| formula | case | functional | remark | result |
|---|---|---|---|---|
| hydroxylated α-cristobalite SiO2(101) (single silanols, 4.9 OH/nm²) | band of the O-H stretch of OH bonded to Zr (the highest in wavenumber of 3 such; one mode per cell) at the reacting site before the step Zr-O-H* + HfCl4 → Zr-O-HfCl3* + HCl (earlier: ZrCl4 binds at O-H and loses Cl as HCl, then H2O replaces the grafted group's Cl with OH, releasing HCl (three times)), computational cell 1.6 nm² in area | rev-vdW-DF2 | such values missed their lab check in r2SCAN+rVV10 | ω_harm 3796 cm⁻¹ |
| adsorbate-free amorphous Al2O3 | one impact of a neutral 25 eV H atom, normal incidence, impact line 0.79 Å from an O atom 0.6 Å below the top and 0.88 Å from an Al atom 1.2 Å below the top, slab at 0 K, at peak force on the projectile | r2SCAN molecular dynamics | the slab is thin for this impact; one trajectory, not a mean; a learned potential made the glass | depth of the incident particle beneath the highest host atom (negative when above) 5.10 Å |
| β-silicon nitride | Tc substitutional on Si (Tc_Si), charge -2, spin 1/2, about C1 symmetry, nucleus: Si with 4 N at 1.65 to 1.78 Å, 2.6 Å from the atom with the most spin | PBEsol on HSE06 geometries | - | Voronoi spin population of the atom -0.003 electrons |
| palladium at the coincidence-lattice interface of rhodium (111) with the (0001) face of β-phase Si3N4 | area per solute 1.56 nm², supercell with 25:3 surface cells, rotation angle 30°, in-plane strains in Si3N4 of 2% and 2% | r²SCAN | not checked against measurements; an idealized interface, with no sites tried inside the Si3N4 | segregation energy at the preferred site with respect to the substitutional position in bulk Rh (negative = exothermic) -0.51 eV |